DFT results

thortveitite-type thulium disilicate by r²SCAN => wavenumber ν̃ of the most intense IR line 911 cm⁻¹, integrated IR intensity (strongest peak) 2056 km/mol, total IR intensity 8915 km/mol, largest ω_LO among the polar modes 1166 cm⁻¹
Ag1 In5 Se8 in P-42m, #111 by r2SCAN and r2SCAN+rVV10 => refractive index n_⊥ for polarisation normal to c 2.712, refractive index n_c (E ∥ c) 2.701
CaZrO3 (calcium zirconate) in R3c, #161, at 600 K by r²SCAN => single-grain lattice thermal conductivity κ_l (a axis, 100 nm grain) 3.5 W/m-K, b-axis κ_ph within one 100 nm crystallite 3.5 W/m-K, single-grain lattice thermal conductivity κ_l (c axis, 100 nm grain) 3.2 W/m-K
Ba2 Bi2 Ca1 in Cmc21, #36, at 600 K by r2SCAN+rVV10 => single-grain lattice thermal conductivity κ_l (a axis, 100 nm grain) 0.55 W/m-K, b-axis κ_ph within one 100 nm crystallite 0.37 W/m-K, single-grain lattice thermal conductivity κ_l (c axis, 100 nm grain) 0.44 W/m-K
KCuZrS3 in Cmcm by r²SCAN => upper limit of the phonon spectrum 341 cm⁻¹, average phonon frequency 188 cm⁻¹, Debye temperature from the mean phonon frequency 360 K, maximum phonon gap 0 cm⁻¹, zero-point vibrational energy (ZPVE) 34.9 meV atom⁻¹, specific isochoric heat capacity c_v at T = 298 K 0.476 J/(g K)
π-gadolinium borate in C2/c, #15 by r²SCAN => first moment of the normalized gadolinium partial phonon density of states 139 cm⁻¹, first moment of the normalized boron partial phonon density of states 820 cm⁻¹, first moment of the normalized oxygen partial phonon density of states 509 cm⁻¹
K2SnSe3 in P-1 by r2SCAN+rVV10 => avg. on-site spring constant k of K 26 N/m, avg. on-site spring constant k of Sn 207 N/m, avg. on-site spring constant k of Se 90 N/m
Ca4Al6O13 (tetracalcium trialuminate) in I-43m, #217 by r²SCAN => vibrational Helmholtz free energy at 50 K 80 meV atom⁻¹, vibrational Helmholtz free energy at 100 K 79 meV atom⁻¹, vibrational Helmholtz free energy at 200 K 71 meV atom⁻¹, vibrational Helmholtz free energy at 298 K 57 meV atom⁻¹, vibrational Helmholtz free energy at 600 K -20 meV atom⁻¹, vibrational Helmholtz free energy at 1000 K -174 meV atom⁻¹